Within LAK on r2SCAN geometries, an O atom (bonded to 3 In; to 4 In without the defect; 2.07 Å from the defect) at interstitial H (charge -1; as a hydroxyl; nearest metals In at 2.5 Å, In at 2.5 Å, In at 2.6 Å, In at 2.9 Å and In at 2.9 Å) in a-In-Zn-O (cation ratio In:Zn = 5:1) (remark: such values missed their lab check; a learned potential made the glass; the structure isn't a minimum in HSE06; it may ionize in a larger cell; metals trap two of the electrons, and in HSE06 such forms are almost never as stable as charge +1; includes a lasting rearrangement of the glass) is found to have a C_Q (e²qQ/h) of ¹⁷O of 5.25 MHz.
The reaction H2(g) + Cl* → H* + HCl(g) (exchange with a surface group; the molecule's H atom bonds to the surface group's Cl atom, and the rest of the molecule stays on the surface) at a surface Al atom on otherwise unpassivated AlSb(110) surface (H* on an Sb next to the site, 1.61 nm² cell) was studied in r2SCAN+rVV10 (remark: not checked against measurements; that state lies past the path's highest saddle), where its energy of adsorption before reaction, with negative values for bound states equals -0.11 eV.
Within r2SCAN with semicore states, an O atom (bonded to 3 In and 1 Ga at 1.95 to 2.36 Å) in amorphous In-Ga-Zn oxide (In:Ga:Zn = 3:2:1) (defect-free, quenched sample 8) (remark: such values missed their lab check; a learned potential made the glass) is found to have a C_Q (e²qQ/h) of ¹⁷O of 1.65 MHz.
Within r²SCAN, a Ba-on-Ge substitution in argutite (germanium dioxide) is found to have a nearest-neighbor Ba-O distance (charge state 0) of 2.05 Å, a displacement of Ba from the lattice site in charge state 0 of 0.58 Å, a nearest-neighbor Ba-O distance (charge state -1) of 2.17 Å, a displacement of Ba from the lattice site in charge state -1 of 0.57 Å, a nearest-neighbor Ba-O distance (charge state -2) of 2.21 Å and a displacement of Ba from the lattice site in charge state -2 of 0.60 Å.
A pair made of a Ga-on-Al substitution and interstitial H in aluminum nitride (AlN) (charge 0, spin 1/2, about Cs symmetry, nucleus: Al with 4 N at 1.88 to 1.90 Å, 3.97 Å from the atom with the most spin) was studied in DD-PBE0 on HSE06 geometries (remark: this charge is never the stable one), where its aluminum-27 nuclear quadrupole coupling eQV_zz/h equals 1.81 MHz and its Voronoi spin population of the atom equals 0.011 electrons.
the aqueous conversion of [Cu(CN)2(H2O)]⁻ (T-shaped, singlet, ligand bound by 2 C) to [Cu(CN)2(H2O)2]⁻ (seesaw, singlet, ligand bound by 2 C) (balanced by liquid water; ligand, in any protonation state: cyanide) was studied in ωB97M-V/SMD//B3LYP-D4 with no outer waters (remark: not checked against measurements), where its standard ΔG at 25 °C equals 12.3 kJ/mol.
Within HSE06 ΔSCF on r2SCAN+rVV10 geometries, a surface Hf atom (bonded to 6 O, and to N of the adsorbate; 1.4 Å below the adsorbate-free surface's top heavy atom) beside intact adsorbed Ta(NMe2)5 on a-HfO2 functionalized with OH at 6.7 groups/nm² (0.84 nm⁻² coverage) (remark: its lab check passed, but had no case like this; one small patch, and a learned potential made the glass; its calibration, in a metal, may not carry over; a bond of the surface opens; less sure for a transition metal in a compound) is found to have a binding energy Eb of the hafnium 4f7/2 level with respect to the vacuum level of the surface without adsorbates (calibrated to one measured line) of 21.11 eV.
Within rev-vdW-DF2, the reaction MoF6* → MoF5* + F* on Mo(110) precovered with 23.2 B per nm² (1.12 nm² cell) (remark: this method missed its lab check on clean surfaces' barriers; only an estimate, as no saddle converged) is found to have a transition-state energy relative to the adsorbed reactant of 0.18 eV.
Within r²SCAN, O on S's site next to Ti on Mo's site in 2H-MoS2 (space group P63/mmc) (2H polytype, at the measured lattice, charge 0, Cs symmetry, local vibrational mode: the 2nd highest of 4) (remark: may lie within the host's longitudinal optical band) is found to have a proportion of the vibrational mode's kinetic energy localised on the oxygen of the defect of 0.84, a fraction of the mode's kinetic energy on a Ti atom 1.99 Å from the defect's O atom of 0.06, a fraction of the mode's kinetic energy on a Mo atom 2.04 Å from the defect's O atom (larger fraction of 2 such atoms) of 0.04, a fraction of the mode's kinetic energy on a Mo atom 2.04 Å from the defect's O atom (smaller fraction of 2 such atoms) of 0.03 and an angle of the mode eigenvector to the crystallographic c axis at the defect's oxygen atom of 82 deg.
Within HSE06 on r2SCAN geometries, an In atom (bonded to 5 O and 1 H; to 5 O without the defect; 1.98 Å from the defect) at an O vacancy holding one H (charge +1; as H on metal; the missing O was bonded to 4 In; nearest metals In at 2.3 Å, In at 2.4 Å, In at 2.5 Å, In at 2.6 Å and In at 3.5 Å) in amorphous In2O3 (remark: such values missed their lab check, which had only other elements; a learned potential made the glass) is found to have a ¹¹⁵In quadrupole coupling C_Q (eQV_zz/h) of -281 MHz.
gaseous LaCl3(NMe3) (name: trichloro(trimethylamine)lanthanum) was studied in ωB97M-V//ωB97X-D3(BJ), where its La 5d component of the MO hosting the attached electron after geometry relaxation of the anion equals 46 %, its La 6s component of the MO hosting the attached electron after geometry relaxation of the anion equals 33 %, its excess-electron MO fraction outside the free atoms' occupied AO shells (optimized anion) equals 16 % and its r_rms (added-electron orbital, anion at its optimized geometry) equals 2.5 Å.
Within HSE06 on r2SCAN geometries, an O atom (bonded to 1 In and 2 Ga; 3.30 Å from the defect) at an O vacancy with one H 2.5 Å away (charge -1; as H on metal; the missing O was bonded to 3 In; the metals nearest to the vacant site are In at 1.6 Å, In at 1.9 Å, In at 2.2 Å, Ga at 3.2 Å and In at 3.5 Å) in a-In-Ga-O (cation ratio In:Ga = 1:1) (remark: such values missed their lab check; a learned potential made the glass; metals trap two of the electrons, and in HSE06 such forms are almost never as stable as charge +1) is found to have a C_Q (e²qQ/h) of ¹⁷O of 6.38 MHz.
Within r2SCAN+rVV10, the band of the bend of OH bonded to Si (mixed with the antisymmetric Si-O stretch of OH bonded to Si; the 2nd highest in wavenumber of 3 such; one mode per cell) at the reacting site after the step (O)2Hf(NEtMe)2* + H2O → (O)2Hf(NEtMe)(OH)* + HNEtMe (earlier: Hf(NEtMe)4 binds at O-H and loses NEtMe as HNEtMe, then the grafted group loses NEtMe as HNEtMe to another O-H) on amorphous SiO2 with 4.1 OH per nm² (1.5 nm² cell) (remark: one small patch, and a learned potential made the glass; the product may have lower forms) is found to have a contrib. of named motion to band of 59 %.
Within rev-vdW-DF2, an ordered monolayer of the alkyne C8H6 (R-C≡CH → RCC* + ½ H2, R = phenyl) on clean TiN(100) (areal density 4.48 nm⁻², 2-molecule supercell) (remark: not checked against measurements) is found to have a per-molecule reaction energy ΔEr (from the uncoated surface and gaseous reactant, ΔEr < 0 favorable) of -0.66 eV, a reaction energy per unit area relative to the uncoated surface and gas-phase molecules (negative = favorable) of -2.9 eV/nm² and a bare-surface work function Φ0 of 3.18 eV.
the reaction Pt(CH3)3(Cp)* → Pt(CH3)3* + (Cp)* on Si-terminated PtSi(011) (axes b < a < c) precovered with 2.5 H per nm² (1.58 nm² surface supercell) was studied in harmonic transition-state theory on RPBE//rev-vdW-DF2 (remark: the path may rise further; any barrier to entering the layer is left out; only an estimate, as no saddle converged; may be too fast, as any rise to the separated fragments isn't counted), where its log10 of the unblocked reaction probability per gas-surface encounter at 300 °C (no blocking by the layer) equals -10.4.
RuCl2 adsorbed on Al/Ru-terminated RuAl(110) was studied in optB88-vdW//rev-vdW-DF2 (remark: the same calculation in rev-vdW-DF2 missed its lab check), where its ΔEf (vs. Ru(s), HCl(g), H2(g)) equals -1.45 eV.
Within G0W0@ωB97X-D3(BJ)//ωB97X-D3(BJ), gaseous SnH2I (name: dihydridoiodotin) (remark: not checked against measurements) is found to have a vertical ionization energy from occupied level 1 (counted from the HOMO, degenerate levels as one) of 8.5 eV, a vertical ionization energy from occupied level 2 (counted from the HOMO, degenerate levels as one) of 9.9 eV, a vertical ionization energy from occupied level 3 (counted from the HOMO, degenerate levels as one) of 10.3 eV, a vertical ionization energy from occupied level 4 (counted from the HOMO, degenerate levels as one) of 11.2 eV, a vertical ionization energy from occupied level 5 (counted from the HOMO, degenerate levels as one) of 11.6 eV and a vertical ionization energy from occupied level 6 (counted from the HOMO, degenerate levels as one) of 12.1 eV.
An O atom (bonded to 3 Ga; 1.63 Å from the defect) at an O vacancy holding two H (charge +2; as one H on metal and a hydroxyl; the missing O was bonded to 3 Ga; nearest metals Ga at 1.6 Å, Ga at 2.6 Å, Ga at 3.0 Å, Ga at 3.3 Å and Ga at 3.3 Å) in a-Ga-Zn-O (cation ratio Ga:Zn = 5:1) was studied in r²SCAN (remark: not checked against measurements; a learned potential made the glass; without the cell's charged background, about 0.2 eV higher per unit of positive charge; with the core hole its sign may differ), where its O 1s BE shift (initial state only) vs. mean O BE of the defect-free film equals 0.27 eV and its initial-state ΔBE(O 1s) vs. the same atom without the defect equals 0.20 eV.
Within HSE, a pair made of a Be substitutional and a Mg substitutional in cubic diamond (carbon) (most stable geometry for each charge state) is found to have a ΔEf (q = -2, EF = E_VBM) at a hydrostatic volume change ΔV/V0 = -1.5% of 498 meV, a ΔEf (q = -2, EF = E_VBM) at a hydrostatic volume change ΔV/V0 = +1.5% of -496 meV, a change in defect formation energy at -2% biaxial strain in the (001) plane, most favorable orientation, charge state -2, Fermi level at the VBM of 842 meV, a change in defect formation energy at +2% biaxial strain in the (001) plane, most favorable orientation, charge state -2, Fermi level at the VBM of -1707 meV, a formation enthalpy change of the defect in charge state -2 with uniaxial loading along [110] to -1% strain, preferred orientation, Fermi energy at the valence-band edge of 97 meV and a formation enthalpy change of the defect in charge state -2 with uniaxial loading along [110] to +1% strain, preferred orientation, Fermi energy at the valence-band edge of -497 meV.
The etch step *WF5 + *F → WF6(g) (the W is an adatom, and takes F from the terrace) on W(110) with 0.9 F per nm² on its terrace (1.13 nm² cell) was studied in r2SCAN+rVV10 (remark: not checked against measurements; the initial surface has a lower form), where its energy of reaction with the products at infinite separation equals 3.69 eV and its ΔE_rxn (to adsorbed products) equals 1.60 eV.
The reaction GeCl3* → GeCl2* + Cl* (decomposition of an adsorbed fragment; the group's Cl moves to a surface Si atom that is two bonds from its site, and its Ge atom bonds to a surface Si atom that is two bonds from its site) at the two atoms of one dimer (Si-GeCl3 and Si-Cl) on otherwise clean Si(001)-(2×1) surface (surface cell area 2.36 nm²) was studied in RPBE//r2SCAN+rVV10 (remark: not checked against measurements; the surface rearranged as it relaxed), where its ΔEr to the product at the lowest-energy site found equals -1.06 eV.
Within r²SCAN, an O atom (bonded to 1 In, 1 Ga and 1 Zn; 2.56 Å from the defect) at an O vacancy with one H 3.1 Å away (charge -1; as H on metal; the missing O was bonded to 1 In, 2 Ga and 1 Zn; the metals nearest to the vacant site are Zn at 1.6 Å, In at 2.0 Å, Ga at 2.3 Å, In at 3.2 Å and Ga at 3.4 Å) in low-density amorphous InGaZnO4 (5.24 g/cm³) (remark: such values missed their lab check; a learned potential made the glass; it may ionize in a larger cell; metals trap two of the electrons, and in HSE06 such forms are almost never as stable as charge +1; the sign means little, as η is near 1) is found to have a C_Q (e²qQ/h) of ¹⁷O of -4.99 MHz and an asymmetry parameter η of the electric field gradient tensor of 0.93.
Within RPBE, S substituting for Si at the coincidence interface of tetragonal MoSi2(110) with Ti-terminated TiN(111) (one solute atom per 0.71 nm², matched at 4:9 surface cells, rotated by 0.1°, TiN strained by 0.9% and 0.6%) (remark: not checked against measurements; an idealized interface, with no sites tried inside the TiN) is found to have a min E_seg vs. substitutional solute in bulk MoSi2 (E_seg < 0: segregation favored) of -1.18 eV.
Interstitial Mo in ordered In0.5Al0.5P (space group P-4m2) was studied in r²SCAN (remark: the spin is unsure; a lower state may be missing), where its Mo local moment for q = +1 (PAW sphere) equals 0.74 Bohr magnetons.
Within RPBE//rev-vdW-DF2, the reaction 2 Ni(iPr-amd)2(g) + 4 [Al(CH3)2Cl]2(g) → Ni2Al3(s) + 4 Al(iPr-amd)Cl2(g) + Al(CH3)3(g) + 13 CH3(g) (iPr-amd: N,N'-diisopropylacetamidinate) (remark: this method missed its lab check, putting depositions too far uphill) is found to have a ΔE_rxn (electronic) of 14.44 eV, a free energy change of the reaction at 200 °C, 1 bar of each gas of 4.76 eV, a free energy change of the reaction at 300 °C, 1 bar of each gas of 3.02 eV and a free energy change of the reaction at 400 °C, 1 bar of each gas of 1.30 eV.
the aqueous cleavage of the Si-H bond of Si(SiH3)3-H (a cluster model of silicon) by water (4 further explicit waters, in pure water, associative path) was studied in ωB97M-V/C-PCM//B3LYP-D4 (remark: this method missed its lab check), where its Gibbs energy change ΔG for forming the prereaction complex from the separated reactants at 25 °C equals 31.7 kJ/mol, its relative Gibbs free energy of TS1 (Si-O bond forming and 2 H transfers, 25 °C, separated reactants set to zero) equals 131.8 kJ/mol, its G(adduct intermediate) − G(separated reactants) at 25 °C equals 130.7 kJ/mol, its Gibbs free energy of TS2 (Si–H cleavage and 2 H transfers) relative to the separated reactants at 25 °C equals 141.4 kJ/mol and its ΔG(separated reactants → product complex) at 25 °C equals -13.9 kJ/mol.
The reaction O-Ti(OiPr)3* → O-TiH(OiPr)2* + Me2C=O (β-hydride elimination; following O-H* + Ti(OiPr)4 → O-Ti(OiPr)3* + iPrOH; the grafted Ti is bonded to one O and one OH of the surface) on hydroxylated anatase TiO2(001), with 4.7 terminal OH per nm² (1.28 nm² cell) was studied in HSE06-D3(BJ)//r2SCAN+rVV10 (remark: not checked against measurements), where its overall reaction energy, products separated equals 2.63 eV, its reaction energy to the separated products at the best site found equals 2.17 eV, its reaction energy with products still adsorbed equals 2.02 eV and its desorption energy of the volatile product equals 0.61 eV.
Within ωB97M-V/SMD//B3LYP-D4 with no outer waters, aqueous [Mo(C5H7O2)(H2O)4]²⁺ (octahedral, quartet, ligand bound by 2 carbonyl O; ligand, in any protonation state: acetylacetonate) is found to have a lowest Wiberg bond order from Mo to the ligand's carbonyl O of 0.51, a highest Wiberg bond order from Mo to the ligand's carbonyl O of 0.52, a lowest Mo–OH2 Wiberg bond index of 0.31 and a greatest Mo–Ow Wiberg index among the water ligands of 0.35.
Within BEEF-vdW on rev-vdW-DF2 geometries, an ordered monolayer of the carboxylic acid C11H5F17O2 (R-COOH → RCOO* + ½ H2, R = 1H,1H,2H,2H-perfluorodecyl) on bare Ni(111) (remark: this kind of calculation missed its lab check) is found to have a molecular areal density of lowest energy per molecule (candidates 2.4, 2.75 and 3.21) of 3.21 molecules/nm².
Within r2SCAN+rVV10, the reaction NH2* + H2S → SH* + NH3 (surface group's replacement) on amorphous Si2N2O with 1.7 NH2, 3.4 OH and 3.4 NH per nm² (1.18 nm² cell) (remark: its edge-sharing tetrahedra may be unusually reactive; one patch of a glass that a learned potential made) is found to have a zero-point energy correction to the reaction energy (separated reactants to separated products) of 0.07 eV.
Within r2SCAN+rVV10, W/Rh(111) (single adatom, 1.5% biaxial compression) (remark: not checked against measurements; the slab's magnetism may be an artefact) is found to have a hopping diffusion barrier E_hop along the lowest-barrier direction of 0.434 eV.
near-interface As_Si in SiO2/4H-SiC (polar faces) (2.5 Å into the amorphous SiO2 from interface 2, the C face, (000-1), of 4H-SiC against SiO2, at a site bonded to 1 C + 3 O) was studied in HSE (remark: one site in one model; its depth differs with its charge), where its total spin moment in charge state +1 equals 0.00 Bohr magnetons, its shortest bond length of the As atom, to O, charge state +1 equals 1.671 Å and its partial charge of the arsenic atom from intrinsic atomic orbitals, charge state +1 equals 1.90 e.